DFT results

LiCoAs in F-43m, no. 216 by r²SCAN -> volumetric mass density 4.99 g/cc, E_hull (compound itself excluded from the hull) 161 meV per atom, atomization energy per atom 3.36 eV/atom